Simulation summary

ZrTi2Ni9 in R-3m, (0001) surface, no spin
functional: r2SCAN meta-GGA
surface energy per unit area: 2.21 J/m²